DFT results

Task: estimate the DFT (r2SCAN) result for Sc3PdO (Cmcm, #63).
Answer: a-axis length 3.338 Å, cell parameter along the b axis 11.57 Å and unit-cell edge length c 8.556 Å